First-principles data

At the ωB97X-D3(BJ) level, gaseous MoCp(allyl)(CO)2⁺ (doublet, cation of: (allyl)dicarbonyl(cyclopentadienyl)molybdenum) shows a zero-point energy of 4.763 eV. At the ωB97X-D3(BJ) level, gaseous CaCl⁻ (singlet, anion of: calcium monochloride) shows a zero-point energy of 0.019 eV and a harmonic wavenumber of 312 cm-1. At the ωB97X-D3(BJ) level, gaseous GeHF2Cl (name: chlorodifluorogermane) shows a zero-point energy of 0.393 eV, a lowest harmonic wavenumber of 180 cm-1 and a highest harmonic wavenumber of 2286 cm-1. According to ωB97X-D3(BJ), gaseous ZrMe(OMe)⁺ (doublet, cation of: methoxo(methyl)zirconium) has a zero-point energy of 2.064 eV. At the ωB97X-D3(BJ) level, gaseous GeMe3(SMe) (name: (methanethiolato)trimethylgermane) shows a zero-point energy of 4.081 eV. According to ωB97X-D3(BJ), gaseous Ge(OMe) (name: methoxogermanium) has a zero-point energy of 1.130 eV, a lowest harmonic wavenumber of 131 cm-1 and a highest harmonic wavenumber of 3118 cm-1. According to ωB97X-D3(BJ), gaseous GeCl2(OH)⁻ (singlet, anion of: dichloro(hydroxo)germanium) has a zero-point energy of 0.418 eV, a lowest harmonic wavenumber of 130 cm-1 and a highest harmonic wavenumber of 3871 cm-1. At the ωB97X-D3(BJ) level, gaseous Hf(SiH3)4⁻ (doublet, anion of: tetrakis(silyl)hafnium) shows a zero-point energy of 2.528 eV. At the ωB97X-D3(BJ) level, gaseous CoOCl (name: chlorooxocobalt) shows a zero-point energy of 0.093 eV. According to ωB97X-D3(BJ), gaseous LaCl3(NH3) (name: amminetrichlorolanthanum) has a zero-point energy of 1.109 eV, a lowest harmonic wavenumber of 37 cm-1 and a highest harmonic wavenumber of 3604 cm-1. According to ωB97X-D3(BJ), gaseous ReF⁺ (sextet, cation of: rhenium monofluoride) has a zero-point energy of 0.046 eV and a harmonic wavenumber of 750 cm-1. At the ωB97X-D3(BJ) level, gaseous HfCl3(OEt) (name: trichloro(ethoxo)hafnium) shows a zero-point energy of 2.023 eV. According to ωB97X-D3(BJ), gaseous AlH(CF3) (name: hydrido(trifluoromethyl)aluminium) has a zero-point energy of 0.515 eV, a lowest harmonic wavenumber of 84 cm-1 and a highest harmonic wavenumber of 1890 cm-1. At the ωB97X-D3(BJ) level, gaseous AlCl2(OH2)⁻ (singlet, in loosely held pieces, anion of: aquadichloroaluminium) shows a zero-point energy of 0.716 eV, a lowest harmonic wavenumber of 20 cm-1 and a highest harmonic wavenumber of 3819 cm-1. At the ωB97X-D3(BJ) level, gaseous SiHI⁺ (doublet, cation of: iodosilylene) shows a zero-point energy of 0.200 eV. At the ωB97X-D3(BJ) level, gaseous VCl3(NHMe)⁺ (singlet, cation of: trichloro(methylamido)vanadium) (remark: the ion is at best metastable) shows a zero-point energy of 1.612 eV.